Computed values

Cd3SSeTe (space group Cm), Cm order with 57% unlike pairs by PBE+D3(BJ) => V/N 29.7 Å³ per atom
AlB7N8 (space group Amm2, No. 38) by PBE0@PBE => calculated minimum direct energy gap 5.186 eV
GeO3Zn ilmenite by SevenNet-0 (machine-learned potential) => V/N 10.4 Å³ per atom
AlB6N4P3 (space group Cm, No. 8) by GFN1-xTB (tight binding) => wavenumber of the lowest-lying optical phonon at the Brillouin zone centre (negative if imaginary) 86.22 cm⁻¹
Mg4PdZn (space group C2/m, No. 12), uniaxial strain ε = +1% along [010] by LDA => calculated band-gap energy 0.00 eV
cubic AlLaO3 (space group Pm-3m, No. 221), +2% (111) biaxial strain by HSE06@PBE => calculated band-gap energy 5.04 eV; vs lab value: unstrained AlLaO3 (perovskite, R-3c): band gap 5.6 eV
CdI2-type HfSe2, -1.5% (0001) biaxial strain by PBE+D3(BJ) => ΔE vs. the undeformed cell 5.085 meV per atom, mean in-plane stress σ_∥ (positive = tensile) -2.252 GPa
Al4As3P (space group Amm2, No. 38) by PBEsol => longitudinal sound speed in the polycrystalline material 6.197 km s⁻¹, v_t (polycrystal) 3.477 km s⁻¹, Θ_D (elastic) 409.8 K
BaCOSn (space group P3m1, No. 156), under 3 GPa pressure by PBE (remark: doubtful: the gap is so narrow that the bands may be crossed or inverted) => calculated minimum direct energy gap 0.714 eV
C5Si4Ta2 (space group R-3m, No. 166), under 4.5 GPa pressure by PBEsol => near-Fermi-level density of states (DOS, window half-width ≈ 0.4 eV) 0.177 states/eV per atom
BiSeTeTl (space group R3m, No. 160), -1% (0001) biaxial strain by PBEsol => lattice parameter along the a axis 4.325 Å, cell length c 22.95 Å, ρ_calc 8.307 g/cm^3, average nearest-neighbor distance ⟨d_NN⟩ 3.048 Å, distance from selenium to the closest atom in its first coordination shell 2.985 Å, maximum first-shell Se–neighbour separation r_max 3.133 Å
C5NZr6 (space group C2/m, No. 12) by r²SCAN => formation energy -1.25 eV atom⁻¹
GeS, sheet, +2.4% in-plane biaxial strain by r²SCAN => calculated band-gap energy 2.17 eV
Sr2ZrNbO6 (space group P4/mmm) by SevenNet-0 (machine-learned potential) => elastic constant C44 53.45 GPa, polycrystalline Poisson's ratio ν (Hill average) 0.302, longitudinal sound speed in the polycrystalline material 6.898 km s⁻¹, v_t (polycrystal) 3.671 km s⁻¹, Θ_D (elastic) 503.6 K
AlGaIn4N6 (space group P3m1, No. 156), uniaxial strain ε = +2% along [11-20] by HSE06@PBE => calculated minimum direct energy gap 1.292 eV
AuCoFePd (space group Pmmm, No. 47) by SevenNet-l3i5 (machine-learned potential) (remark: without LO-TO splitting) => maximum zone-center phonon frequency (no LO-TO splitting) 214 cm⁻¹
CoAgAl2 (space group P4/mmm) by PET-OMat-S (machine-learned potential) => elastic constant C44 58.55 GPa, polycrystalline Poisson's ratio ν (Hill average) 0.338, longitudinal sound speed in the polycrystalline material 4.771 km s⁻¹, v_t (polycrystal) 2.362 km s⁻¹, Θ_D (elastic) 326.7 K
Ni4SiV3 (space group Pm) by PET-OMat-S (machine-learned potential) (remark: without LO-TO splitting) => maximum zone-center phonon frequency (no LO-TO splitting) 361 cm⁻¹
GaAl6As5Sb2 (space group R3m), +1.6% biaxial strain in the (0001) plane, other dimensions held by PBEsol (remark: doubtful: the gap is so narrow that the bands may be crossed or inverted) => calculated minimum direct energy gap 0.041 eV
O9TeW2 (space group P4/mmm, No. 123), +1% (001) biaxial strain by r²SCAN => lattice strain Δd/d_0 of the (001) planes -0.113 %
Co2NiO10Sm4 (space group I4/mmm, No. 139) by r²SCAN (remark: 4f levels left out) => calculated band gap on the k-point mesh, which may exceed the true gap (0 if below 0.1 eV) 0.00 eV
NbO4Y (space group P-4m2, No. 115) by AM05 => wavenumber of the lowest-lying optical phonon at the Brillouin zone centre (negative if imaginary) -195.9 cm⁻¹
CdSnO3 (space group C2/m), +2.4% uniaxial strain along [010], other dimensions held by MACE-MPA-0 (machine-learned potential) => ΔE vs. the undeformed cell 4.506 meV per atom, stress along the uniaxial loading direction (positive for tension) 4.147 GPa
Sc3V3N8 (space group P-6) by PBE => calculated band-gap energy 0.60 eV